First-principles data

With DFT (LDA), we obtain for w-GaN:Y with Y at 33.3% of cation sites (stress-free, one quasi-random Ga32Y16N48 cell) (remark: the same calculation in HSE06 missed its lab check) a calculated energy gap (counting any defect levels) of 2.0 eV.